{"compound": "monoclinic GaAl2In3N6", "space_group": "Cm, No. 8", "method": "LDA", "remark": "doubtful: it includes the strain energy of another functional's geometry", "formation energy referenced to the Cm phases of InGaN2 and InAlN2 [meV per atom]": -2.791}